Computed values

According to r2SCAN+rVV10, Y2Cu2O2(OH)SeS (space group R-3m) has a D_calc of 5.25 g cm⁻³, an energy relative to competing phases of 49 meV per atom, a cohesive energy of the solid of 5.45 eV per atom and a density of states at the Fermi energy of 0.25 per eV per atom.